DFT results

crystal & system & theory & remark & trap level E$_t$ − E$_v$ (0/-1) [eV] & dε(0/-1)/dP, referenced to the VBM [meV/GPa] & d[E$_C$ − ε(0/-1)]/dP [meV/GPa] \\
\hline
β-silicon nitride & (B$_\text{Si}$–C$_\text{N}$) defect complex, charge-state-specific ground-state geometry & r2SCAN & not checked against measurements & 0.90 & 15 & 0 \\